Simulation summary

At the r2SCAN level, Nb at the Ta position (Nb_Ta) in TaMoSi2C4 in P3m1 (1 out of 4) shows an electronic density of states near the Fermi level (within about 0.4 eV) of 0.353 states/eV per atom.
At the PBEsol level, Ir2Rh3Pt2 in C2/m shows a cell volume per atom of 14.1 Å3/atom.
At the r2SCAN level, neutral H at an interstitial site (H_i) in Sc2TiZnN in P4/mmm (30-atom supercell) shows a largest displacement magnitude among host-lattice atoms of 0.067 Å.
According to r²SCAN+rVV10, a neutral O monovacancy (V_O) in cubic quadruple perovskite Mn7CdO12 (40-atom supercell) (remark: doubtful: the average over energy may be far from the value at the Fermi level itself, and can even change the other way) has a spin polarization near the Fermi level of 82.21 %.
At the LDA level, the (010) surface of Bi3SbTe6 in P21/m (4.3 Å film) shows an ionisation energy of 5.19 eV.
At the PBEsol level, HgS in Pmn21 shows a strong optical absorption onset E_onset at 10 μm⁻¹ of 1.707 eV, a reflectance R at λ = 589 nm of 37.99 %, a real part of the complex refractive index at 589 nm of 3.808, a real part of the complex refractive index at 193 nm of 1.628 and an Im(ñ) at 193 nm of 1.714. Experimentally, HgS (red, hexagonal, P3121) has a refractive index of 2.85 (at 589 nm, lower of two listed values).
At the HSE03 level, the (11-20) Sc2Zr3Zn2 surface in R3m (9.5 Å thick) shows a computed band-gap energy of 0.00 eV.
At the LDA level, BaZrPd2Sb2 in P-3m1 shows an electronic density of states near the Fermi level (within about 0.2 eV) of 0.510 states/eV per atom.
According to PBEsol, the (110) La3Pd surface in Cmcm (3.7 Å thick) has a workfunction of 2.75 eV.
According to r2SCAN, Zn at the Pd position (Zn_Pd) in Ca3Pd4Al4 in I-42m (1 out of 12) has an electronic density of states near the Fermi level (within about 0.4 eV) of 0.435 states/eV per atom.
According to HSE06, the (101) scheelite-type ZrGeO4 surface (4.4 Å thick) has an ionisation energy of 8.10 eV.
According to PBEsol+DMFT, Ta substituting for V in VNi3Se4 in P-43m (1 in 4) has a largest long-lived d-shell local moment in the paramagnetic state of 0.300 Bohr magnetons and a largest equal-time local magnetic moment of any d shell of 1.827 Bohr magnetons.